r2SCAN gives a (100) slab of Na3CoO2 (P42/mnm) (9.3 Å film) a max. atomic spin moment ms of 1.741 μB.
r²SCAN+D4 predicts that a two-dimensional (2D) nanosheet of AlPS4 (C2/m) (1 layer) has a directionally averaged hole effective mass (harmonic mean) of 1.182 m₀.
r2SCAN gives a (100) slab of Sc5In2Al (I4/mmm) (6.7 Å film) a density of electronic states g(E) within roughly 0.2 eV on either side of the Fermi level of 1.330 states/eV per atom.
r²SCAN+SOC predicts that Al_Si in CaPd2GeSi (I4mm) (1 in 5) (remark: doubtful: it includes the strain energy of another functional's geometry) has a substitution energy of 0.1 eV.
LDA gives Mg2Cd2ZnS3Se2 (Cm) (remark: doubtful: it includes the strain energy of another functional's geometry) an E_f of -0.9 eV atom⁻¹.
PET-OMat-S (machine-learned potential) gives In_Mo in γ-MoC (P-6m2) (1 in 18) a substitution energy of 4.7 eV.
HSE06 predicts that a neutral Mo vacancy in Nb2MoRu (P4/mmm) (32-atom cell) has a density of electronic states g(E) within roughly 0.4 eV on either side of the Fermi level of 0.352 states/eV per atom.
rSCAN predicts that MnN4H8Cl2 (C2/m) has a max. atomic spin moment ms of 4.529 μB.
HSE06 gives Pb_In (6-fold site) in Ni2Ag2In5Bi (P3m1) (1 in 15) a substitution energy of 0.6 eV.
HSE06 gives Br_Te (next to 3 Bi) in a sheet of BiSbSeTe2 (12.5% Br) a computed largest gap near EF of 0.784 eV and a computed HOMO-LUMO gap of 0.000 eV.
SevenNet-0 (machine-learned potential) gives SrCaZnN2 (I4mm) a G_Hill of 30.65 GPa, a VRH-averaged elastic modulus E of 79.08 GPa, a C11 of 100.5 GPa, a C12 of 31.88 GPa, a C13 of 37.39 GPa and a C33 of 167.9 GPa.
PBEsol predicts that Ti_W in orthorhombic WO3 (Pbcn) (1 in 8) has a unit-cell parameter a of 7.618 Å, a lattice constant b of 7.603 Å, a c-axis lattice parameter of 7.662 Å, a mean distance between the dopant and its 6 nearest neighbours of 1.950 Å and a relative change in mean atomic volume of 1.324 %.
HISS gives a (001) slab of NaAlSe2 (C2/m) (16.9 Å film) a valence band maximum below the vacuum level of 7.2 eV.
BEEF-vdW gives HfLi4Hg (C2/m) (remark: doubtful: it relaxed to a cell whose proportions differ from the given one's by over 8%) an E_f of 0.1 eV atom⁻¹.
PBEsol gives Bi_Pd (11-fold site) in Pd2Ge (P31m) (1 in 18) a substitution energy of 1.9 eV.
MS0 gives Bi_Sb (4-fold site) in La2Ni4GeSb3 (P-4m2) (1 in 12) (remark: doubtful: it includes the strain energy of another functional's geometry) a substitution energy of 0.9 eV.
r2SCAN predicts that Ca5Pt2 (C2/c) has an atomic volume of 29 A^3/atom.
SevenNet-0 (machine-learned potential) gives RbAgGaF6 (C2) (remark: doubtful) a lowest Γ-point phonon frequency excluding acoustic modes (imaginary reported as negative) of 56.87 1/cm.
r²SCAN+SOC gives a (001) slab of Ca2Pd2Au3 (C2/m) (12.8 Å film) (remark: doubtful: it includes the strain energy of another functional's geometry) an E_surf of 1.2 J/m^2.
rVV10 predicts that neutral Vac_Te (site 1 of 4) in VTe2 (P-6m2) (36-atom cell, Te-rich) has a ΔEf of 0.8 eV.
r2SCAN predicts that Bi7SbP6Se2 (Cm) has a density of electronic states g(E) within roughly 0.4 eV on either side of the Fermi level of 0.340 states/eV per atom and an E_mix (ref. Bi4P3Se and Sb4P3Se, both Pm) of 1.511 meV per atom.
HSE06 predicts that ZrTiMo2C4 (C2/m) has a computed band gap of 0.0 eV.
PET-OMat-S (machine-learned potential) gives Ti5Mn4Cu (P4/mmm) a G_Hill of 45.28 GPa, a VRH-averaged elastic modulus E of 123.2 GPa, a C11 of 248.6 GPa, a C12 of 100.3 GPa, a C13 of 109.7 GPa and a C33 of 196.4 GPa.
PBEsol gives SnZn3S4 (P-43m) an ω_max(Γ) of the simulation cell of 287.2 1/cm.
r2SCAN predicts that neutral V_O (site 4 of 4) in WTiIr2O8 (Cmm2) (24-atom cell, from the pure elements) has a ΔEf of 4.0 eV.
r2SCAN gives a (10-10) slab of ZrNiAl (P-62m) (11.8 Å film) an E_surf of 2.3 J/m^2.
HSE06 gives YB2C (Pbam) a density of electronic states g(E) within roughly 0.4 eV on either side of the Fermi level of 0.162 states/eV per atom.
PBEsol gives V6Mo (R-3) an atomic volume of 13 A^3/atom.
LDA predicts that Pt2PdIn4 (R-3m) has a computed band gap of 0.0 eV.
HSEsol predicts that Mn_V (site 2 of 7) in V15Co (Cmmm) (6.67% Mn) has a density of electronic states g(E) within roughly 0.4 eV on either side of the Fermi level of 0.838 states/eV per atom.
HSE06 gives Pb7F12Br2 (P-6) a computed largest gap near EF of 5.158 eV and a computed HOMO-LUMO gap of 5.158 eV.
r2SCAN gives neutral V_C (next to 3 Ta and 3 Ti) in Ta3Ti2C5 (R-3m) (40-atom cell) a mean radial shift ⟨Δr⟩ of the defect's first neighbours (negative if inward) of 0.075 Å and a maximum host-atom displacement of 0.083 Å.